DFT results

crystal; case; theory; remark; part of the energy relative to the polar capacitor that comes from the two interfaces and the field [J/m2]
P42/nmc-phase ZrO2(100) slab between two Ta-terminated TaN(111) contacts held at the same potential; d = 8 cation planes, strain-clamped to the polar phase, pseudocubic (pc) setting, in-plane 4-fold axis along the polar phase's long axis, rock-salt TaN coherently strained to it, sharp single-domain model; PBEsol on r2SCAN+rVV10 geometries; "not checked against measurements; an electrode reconstructed; a band edge may be pinned at the Fermi level; an electrode reconstructed in the reference capacitor"; -0.30